When a Ge dangling bond (backed by two Si and one Ge) with N in place of the Ge near the interface of SiO2 on relaxed Si0.25Ge0.75(001) (0.9 Å from interface 1 on the Si$_{0.25}$Ge$_{0.75}$ side) is calculated with HSE06 hybrid DFT (remark: one site in one model; not checked against measurements), the passivation reaction energy (negative if exothermic) exchanging atoms with N2 molecules and Ge (Fermi level at mid-gap of Si0.25Ge0.75) is -0.25 eV.